Simulation summary

Formula  Space group  Functional  Result
Ni2PtSe4  P-1  r2SCAN  C45 2.1 GPa; C46 2.1 GPa; C56 -3.7 GPa
Hf3Ni4Bi4  I-42m  r2SCAN  energy separation between the two highest valence bands 0.00 eV
PmRb3F6  P2_1/c, No. 14  r2SCAN  minimum promethium–fluorine bond distance d_min 2.26 Å; minimum rubidium–fluorine bond distance d_min 2.72 Å
AlAgSr  Pnma, No. 62  r2SCAN  minimum silver–aluminum bond distance d_min 2.70 Å; minimum strontium–silver bond distance d_min 3.19 Å